compound & symmetry & theory & Drude plasma energy ħΩ_p [eV] & √⟨v_F²⟩ [×10⁵ m/s] & ρ0λ product [×10⁻¹⁶ Ω m²] & lowest plasma frequency ωp [eV] & maximum plasma energy ħω_p [eV] & ρλ product along the best axis [×10⁻¹⁶ Ω m²] \\
\hline
Y3RuSi3 & C2/m & DFT (r2SCAN) & 1.60 & 2.02 & 46.8 & 1.39 & 1.79 & 41.4 \\
MgZr₂C & R3m & DFT (r2SCAN) & 2.85 & 3.67 & 24.9 & 1.43 & 3.34 & 19.1 \\
La2Ag3 & Cmcm & DFT (r2SCAN) & 2.78 & 3.08 & 21.8 & 1.78 & 3.53 & 13.9 \\
Ca₂La₃Mg₂ & Cmmm & DFT (r2SCAN) & 2.62 & 3.02 & 23.3 & 1.84 & 2.99 & 18.4 \\
LaNb₄S₈ & C2/m & DFT (r2SCAN) & 0.53 & 1.28 & 283 & 0.14 & 0.65 & 170 \\
Y5InSi2 & I4/mcm & DFT (r2SCAN) & 1.60 & 2.24 & 47.2 & 1.12 & 1.80 & 38.4 \\
Sr₃N & P6₃/mcm & r2SCAN+rVV10 & 2.06 & 3.61 & 44.2 & 2.03 & 2.08 & 42.6 \\
Ba₈RhAu₂ & C2/m & r2SCAN+rVV10 & 1.75 & 2.77 & 47.3 & 1.59 & 1.87 & 44.0 \\
Ba₆PtS & R3̄ & DFT (r2SCAN) & 1.03 & 2.37 & 118 & 1.01 & 1.06 & 113 \\
Ba₅Sb & P4/mmm & DFT (r2SCAN) & 1.31 & 2.81 & 91.0 & 0.10 & 1.60 & 60.9 \\
La₄NiPt & P2₁/m & DFT (r2SCAN) & 1.89 & 2.16 & 33.7 & 1.63 & 2.06 & 30.0 \\
Ca₃Ge & Cmcm & DFT (r2SCAN) & 1.38 & 3.41 & 96.3 & 0.79 & 1.96 & 51.9 \\
CrAs₂F & P1̄ & DFT (r2SCAN) & 2.46 & 4.53 & 39.2 & 1.70 & 3.34 & 22.6 \\
Ba₈Rh₂F & C2/m & r2SCAN+rVV10 & 1.76 & 2.79 & 47.5 & 1.04 & 2.30 & 28.1 \\
Sr2CaZn & P4mm & DFT (r2SCAN) & 3.08 & 5.13 & 29.3 & 2.84 & 3.19 & 27.7 \\
FeNiRh₄Al₂ & P4/mmm & DFT (r2SCAN) & 4.24 & 6.70 & 23.3 & 4.03 & 4.34 & 20.8 \\